Task: estimate the AM05 result for cubic V3Si ((111) plane strained biaxially by -1%).
Answer: density of states within about 0.2 eV of the Fermi level 1.441 states/eV per atom, energy relative to the unstrained cell 1.970 meV/atom and mean in-plane stress, positive in tension -2.885 GPa

Q: What does rSCAN give for intermetallic RuNiCu2 (P4/mmm) (at 6 GPa)?
A: The density of states within about 0.2 eV of the Fermi level is 1.153 states/eV per atom.